Simulation summary

compound & symmetry & theory & remark & result \\
\hline
wolframite-type ScNbO4 & P2/c & DFT (PBE) & doubtful: it includes the strain energy of another functional's geometry & E_f -3.10 eV per atom \\
Ta3Nb3CP5 & R32 & DFT (PBE) & - & ρ_calc 7.404 g/cm³; average distance from each atom to its closest neighbor 2.315 angstrom; cell parameter a 7.228 angstrom; cell parameter along the c axis 14.70 angstrom; average distance from C to its 5 nearest neighbors 2.189 angstrom; average distance from P to its 5 nearest neighbors 2.481 angstrom \\